formula; case; method; remark; E_slab+ads − E_slab − E_ads,free [eV]
HNEt2 adsorbed on amorphous Al2O3 with 7.2 OH per nm²; molecularly adsorbed at 0.90 per nm²; RPBE-D3//r2SCAN+rVV10; "not checked against measurements; one small patch, and a learned potential made the glass; the surface is metastable, as it has a lower form"; -1.39
Pt(MeCp)Me3 adsorbed on Si(111), with one H on each top Si atom; molecularly adsorbed at 0.87 per nm²; ωB97M-V//r2SCAN+rVV10; not checked against measurements; -0.55